Compound; Space group; Functional; Remark; ΔE_mix vs. Fm-3m MgO and Fm-3m BaO [meV per atom]
BaMgO2; P4/mmm; r²SCAN; doubtful: the cell and its end members may not have kept one structure; 694.1